When ThOsH<sub>6</sub> (R-3m) (+3% biaxial strain in the (10-10) plane) is calculated with HSE12, the theoretical band-gap energy is 3.49 eV.
When Au<sub>2</sub>ZnSnSeTe<sub>3</sub> (Cm) is calculated with MACE-MPA-0 (machine-learned potential) (remark: without LO-TO splitting), the maximum zone-center phonon frequency (no LO-TO splitting) is 162 cm-1.
When BaMgAl (I4/mmm) (+2% uniaxial strain along [110]) is calculated with TM, the average DOS within approximately ±0.2 eV of the Fermi level is 0.693 states/eV per atom, the E<sub>strain</sub> is 1.930 meV atom⁻¹ and the applied uniaxial stress (σ > 0 for tension) is 0.968 GPa.
When Nb<sub>2</sub>Zn (I4/mcm) is calculated with PET-OMat-S (machine-learned potential), the bulk modulus is 152 GPa.